Simulation summary

Task: estimate the r2SCAN+rVV10 result for a gain peak (mostly the antisymmetric N-H stretch of weakly hydrogen-bonded NH2 bonded to Hf and Si) in the infrared difference spectrum (after less before, reacting groups only, field normal to the surface, 20 cm-1 line width) of the step N-H* + HfCl4 → N-HfCl3* + HCl on amorphous Si3N4 surface carrying 4.3 × 10¹⁴ NH2/cm² and 4.3 × 10¹⁴ NH/cm² (cell area 1.2 nm²) (remark: not checked against measurements; one small patch, and a learned potential made the glass; the product may have lower forms).
Answer: IR band strength gained per cell, quoted for a single line with the same peak height 7.3 km/mol

Q: What does r2SCAN+rVV10 give for a gain peak (mostly the O-H stretch of hydrogen-bonded OH bonded to three Al; the 2nd highest in wavenumber of 3 such) in the infrared difference spectrum (after less before, reacting groups only, field normal to the surface, 20 cm-1 line width) of the step O-H* + SiMe3(NMe2) → O-SiMe3* + HNMe2 on hydroxylated α-Al2O3(1-102), with 4.1 terminal OH and 4.1 bridging OH per nm² (1.2 nm² cell) (remark: not checked against measurements; the product may have lower forms)?
A: The IR band strength gained per cell, quoted for a single line with the same peak height is 79 km/mol.

Q: What does r2SCAN+rVV10 give for a gain peak (mostly the antisymmetric C-H stretch of CH3 bonded to N; the higher in wavenumber of 2 such) in the infrared difference spectrum (after less before, reacting groups only, field normal to the surface, 20 cm-1 line width) of the step Ge-H* + Hf(NMe2)4 → Ge-Hf(NMe2)3* + HNMe2 on H/Ge(100)-(2×1) at 1 ML coverage (one H on each dimerized Ge) (cell area 1.3 nm²) (remark: not checked against measurements; the product may have lower forms)?
A: The IR band strength gained per cell, quoted for a single line with the same peak height is 4.9 km/mol.

Q: What does r2SCAN+rVV10 give for a gain peak (mostly the Si-H stretch of SiH bonded to three Si; the lower in wavenumber of 2 such) in the infrared difference spectrum (after less before, reacting groups only, field normal to the surface, 20 cm-1 line width) of the step Si-H* + CoCp2 → Si-C5H5* + CoH(C5H5) on Si(100)-(2×1), with one H on each dimer atom (1.2 nm² cell) (remark: not checked against measurements; the product may have lower forms)?
A: The IR band strength gained per cell, quoted for a single line with the same peak height is 12 km/mol.

Task: estimate the r2SCAN+rVV10 result for a gain peak (mostly the antisymmetric C-H stretch of CH3 bonded to Si; the higher in wavenumber of 2 such) in the infrared difference spectrum (after less before, reacting groups only, field normal to the surface, 20 cm-1 line width) of the step SiMe3(NMe2) → SiMe3* + NMe2* on pristine Rh(111) slab (cell area 1.0 nm²) (remark: not checked against measurements; the product may have lower forms).
Answer: IR band strength gained per cell, quoted for a single line with the same peak height 17 km/mol

Task: estimate the r2SCAN+rVV10 result for a gain peak (mostly the O-H stretch of weakly hydrogen-bonded OH bonded to Ga and In) in the infrared difference spectrum (after less before, reacting groups only, field normal to the surface, 20 cm-1 line width) of the step O-SiH2(NEt2)* + H2O → O-SiH2(OH)* + HNEt2 (earlier: SiH2(NEt2)2 binds at O-H and loses NEt2 as HNEt2) on amorphous InGaZnO4 slab bearing 6.9 OH per square nanometer of surface (cell area 1.2 nm²) (remark: not checked against measurements; one small patch, and a learned potential made the glass; the product may have lower forms).
Answer: IR band strength gained per cell, quoted for a single line with the same peak height 35 km/mol

Task: estimate the r2SCAN+rVV10 result for a gain peak (mostly the O-H stretch of weakly hydrogen-bonded OH bonded to Si) in the infrared difference spectrum (after less before, reacting groups only, field normal to the surface, 20 cm-1 line width) of the step O-H* + HfCl4 → O-HfCl3* + HCl on α-quartz SiO2(0001) with a geminal silanol density of 9.7 nm⁻² (cell area 1.4 nm²) (remark: not checked against measurements; the product may have lower forms).
Answer: IR band strength gained per cell, quoted for a single line with the same peak height 73 km/mol

Q: What does r2SCAN+rVV10 give for a gain peak (mostly the symmetric C-H stretch of CH2 bonded to C and Ru) in the infrared difference spectrum (after less before, reacting groups only, field normal to the surface, 20 cm-1 line width) of the step Pt(MeCp)Me3 → C9H15Pt* + H* (Pt(MeCp)Me3 dissociates at a C-H bond of the ring's methyl) on pristine Ru(0001) slab (cell area 1.0 nm²) (remark: not checked against measurements; the product may have lower forms)?
A: The IR band strength gained per cell, quoted for a single line with the same peak height is 1.7 km/mol.

Task: estimate the r2SCAN+rVV10 result for a gain peak (mostly the rock of CH3 bonded to C; the higher in wavenumber of 2 such) in the infrared difference spectrum (after less before, reacting groups only, field normal to the surface, 20 cm-1 line width) of the step AlMe2(OiPr) → AlMe(OiPr)* + Me* on pristine Mo(110) slab (cell area 1.1 nm²) (remark: not checked against measurements; the product may have lower forms).
Answer: IR band strength gained per cell, quoted for a single line with the same peak height 14 km/mol

Q: What does r2SCAN+rVV10 give for a gain peak (mostly the Mo-O stretch of O bonded to Mo) in the infrared difference spectrum (after less before, reacting groups only, field normal to the surface, 20 cm-1 line width) of the step O-H* + O-MoO2Cl* → (O)2MoO2* + HCl (earlier: MoO2Cl2 binds at O-H and loses Cl as HCl) on hydroxylated (-111) surface of monoclinic HfO2 with 2.3 terminal OH/nm² and 2.3 bridging OH/nm² (cell area 1.3 nm²) (remark: not checked against measurements; other bonds also changed, which the equation doesn't show; the product may have lower forms)?
A: The IR band strength gained per cell, quoted for a single line with the same peak height is 150 km/mol.

Q: What does r2SCAN+rVV10 give for a gain peak (mostly the O-H stretch of hydrogen-bonded OH bonded to two Zr) in the infrared difference spectrum (after less before, reacting groups only, field normal to the surface, 20 cm-1 line width) of the step O-H* + HfCl4 → O-HfCl3* + HCl on hydroxylated (-111)-oriented monoclinic ZrO2 surface with 4.5 × 10¹⁴ bridging OH/cm² (cell area 1.3 nm²) (remark: not checked against measurements; the product may have lower forms)?
A: The IR band strength gained per cell, quoted for a single line with the same peak height is 46 km/mol.

Q: What does r2SCAN+rVV10 give for a gain peak (mostly the N-C stretch of C bonded to two C and N) in the infrared difference spectrum (after less before, reacting groups only, field normal to the surface, 20 cm-1 line width) of the step aniline → NHPh* + H* (aniline dissociates at a bond to H) on bare Cu(111) (0.9 nm² cell) (remark: not checked against measurements; the product may have lower forms)?
A: The IR band strength gained per cell, quoted for a single line with the same peak height is 1.9 km/mol.